[HSE06 on r2SCAN geometries] amorphous InGaZnO₄, In atom (neighbours O at 2.08, 2.10, 2.13, 2.23 and 2.27 Å; nearest metal Ga at 3.04 Å; 2.17 Å from the defect) at an O vacancy (charge +1; the missing O was bonded to 3 In and 1 Zn; nearest metals Zn at 1.8 Å, In at 2.2 Å, In at 2.4 Å, In at 2.5 Å and Zn at 3.0 Å) (remark: not checked against measurements; a learned potential made the glass; this method's Ga and In couplings were 30 to 70% too small in two measured radicals; the isotropic part lacks core polarization; this form is never the stable one in HSE06): isotropic ¹¹⁵In HFCC = 754 MHz, smallest-magnitude eigenvalue of the In-115 hyperfine matrix = 706 MHz, second-strongest principal hyperfine coupling to the indium-115 nucleus = 712 MHz, largest-magnitude eigenvalue of the In-115 hyperfine matrix = 844 MHz